Computed values

Task: estimate the PBEsol result for Pt2ReGa (Fm-3m, cubic).
Answer: density of electronic states g(E) within roughly 0.2 eV on either side of the Fermi level 1.153 states/eV per atom and Fermi-surface average of vF 2.907 10⁵ m/s

Q: What does r2SCAN give for RuCoNiSi6 (P3m1, trigonal) (uniaxial strain ε = -1% along [1-100])?
A: The density of electronic states g(E) within roughly 0.2 eV on either side of the Fermi level is 0.309 states/eV per atom.

Q: What does PBE give for Pd4GeSi (P-6m2) (on the lattice of Ni4GeSi)?
A: The density of electronic states g(E) within roughly 0.2 eV on either side of the Fermi level is 0.336 states/eV per atom.

Task: estimate the PBE result for CuHfN2 (P3m1) (-3% uniaxial strain along [0001]).
Answer: density of electronic states g(E) within roughly 0.2 eV on either side of the Fermi level 0.871 states/eV per atom, Fermi-surface average of vF 2.491 10⁵ m/s, energy difference ΔE with respect to the unstrained lattice 9.806 meV/atom and uniaxial stress (tension positive) -8.496 GPa

Q: What does LDA give for Sc2Al2C2Si (R3m, rhombohedral)?
A: The density of electronic states g(E) within roughly 0.2 eV on either side of the Fermi level is 0.546 states/eV per atom.

Q: What does r2SCAN give for BaSnN3 (Pm-3m, cubic)?
A: The density of electronic states g(E) within roughly 0.2 eV on either side of the Fermi level is 1.125 states/eV per atom.

Q: What does AM05 give for HfWMo2N4 (C2/m, monoclinic) ((001) in-plane biaxial strain of +2%)?
A: The density of electronic states g(E) within roughly 0.2 eV on either side of the Fermi level is 0.370 states/eV per atom.

Q: What does LDA give for MoReS2Te2 (P-6m2, hexagonal) (under 1.5 GPa)?
A: The density of electronic states g(E) within roughly 0.2 eV on either side of the Fermi level is 0.385 states/eV per atom.

Q: What does MS2 give for PtRu2CoSi4 (Pm)?
A: The density of electronic states g(E) within roughly 0.2 eV on either side of the Fermi level is 0.200 states/eV per atom, the spin polarization near the Fermi level is 11.20 % and the maximum site-projected spin moment is 0.468 μB.

Q: What does PBE+D3(BJ) give for InBP2 (R3m, rhombohedral) (at the lattice parameters of GaBP2)?
A: The density of electronic states g(E) within roughly 0.2 eV on either side of the Fermi level is 0.099 states/eV per atom.

Q: What does PBEsol give for W3Ge2Si4 (Fmm2, orthorhombic) (+1.6% biaxial (010) strain at constant perpendicular cell length) (remark: doubtful)?
A: The density of electronic states g(E) within roughly 0.2 eV on either side of the Fermi level is 0.156 states/eV per atom.

Task: estimate the PBEsol result for Ti2SiGe (Pmma, orthorhombic) ((100) in-plane biaxial strain of +4.5%).
Answer: density of electronic states g(E) within roughly 0.2 eV on either side of the Fermi level 0.420 states/eV per atom, energy difference ΔE with respect to the unstrained lattice 20.66 meV/atom and mean in-plane normal stress in the tension-positive convention 5.072 GPa

Task: estimate the PBE result for FeCo2Ge (Fm-3m, cubic) (at the lattice parameters of FeCo2In) (remark: doubtful).
Answer: density of electronic states g(E) within roughly 0.2 eV on either side of the Fermi level 0.251 states/eV per atom and spin polarization near the Fermi level 58.65 %

Task: estimate the PW91 result for Ta2Nb3N5 (Immm, orthorhombic) (remark: doubtful).
Answer: density of electronic states g(E) within roughly 0.2 eV on either side of the Fermi level 0.329 states/eV per atom

Q: What does PBE give for AuNiBi2 (P-3m1, trigonal)?
A: The density of electronic states g(E) within roughly 0.2 eV on either side of the Fermi level is 0.479 states/eV per atom and the Fermi-surface average of vF is 6.074 10⁵ m/s.

Task: estimate the r2SCAN result for L12 lanthanum tristannide (Pm-3m, cubic) (uniaxial strain ε = +0.75% along [001]) (remark: doubtful).
Answer: density of electronic states g(E) within roughly 0.2 eV on either side of the Fermi level 0.565 states/eV per atom